{"compound": "surface step Mo(C6H6)2* → Mo(C6H6)* + C6H6* on Si-terminated tetragonal MoSi2(112) with a preadsorbed Mo coverage of 19.4 nm⁻²", "system": "1.65 nm² of surface per periodic cell", "method": "harmonic transition-state theory on optB88-vdW//rev-vdW-DF2", "remark": "the same calculation in rev-vdW-DF2 missed its lab check on clean surfaces' barriers; the barrier may be far too high, as the path may not begin at the reactant's lowest pose; the surface itself rearranges; only an estimate, as no saddle converged; may be too fast, as any rise to the separated fragments isn't counted", "log10 of the reaction probability per collision from the gas (300 °C)": 0.0}
{"compound": "Ga dangling bond (backed by two As and one O) with Ge in place of the Ga near the interface of Al2O3 on Ga-terminated GaAs(001)", "system": "depth 0.7 Å in GaAs from interface 1, upper cation-terminated GaAs(001)/Al2O3 interface", "method": "r2SCAN meta-GGA", "remark": "one site in one model; not checked against measurements", "passivation reaction energy (negative if exothermic) exchanging atoms with Ge and α-Ga (Fermi level at mid-gap of GaAs) [eV]": 0.52}
{"compound": "reaction Rh(MeCp)(chd)* + O* → Rh(chd)* + cyclo[C(CH3)(O)CHCHCHCH]* on Rh(100)", "system": "chd: 1,3-cyclohexadiene", "method": "r2SCAN+rVV10//rev-vdW-DF2", "remark": "this method puts whole depositions too far uphill; an adsorbed state has a lower form, perhaps behind a barrier", "reaction energy (each species adsorbed separately) [eV]": -2.41}
{"compound": "amorphous InGaO_x (In/Ga = 1/5)", "system": "Ga atom (with a share of the trapped electrons; neighbours O at 1.95, 2.04 and 2.15 Å; nearest metal Ga at 2.50 Å; 1.75 Å from the defect) at an O vacancy holding one H (charge -1; as H on metal; the missing O was bonded to 3 Ga; nearest metals Ga at 1.8 Å, Ga at 1.8 Å, Ga at 2.0 Å, Ga at 3.3 Å and Ga at 3.6 Å)", "method": "LAK ΔSCF on r2SCAN geometries", "remark": "not checked against measurements; a learned potential made the glass; metals trap two of the electrons, and in HSE06 such forms are almost never as stable as charge +1; without the cell's charged background, about 0.2 eV higher per unit of positive charge", "core-level Ga 2p binding-energy shift (relative to its element's mean in the defect-free film) [eV]": -0.48}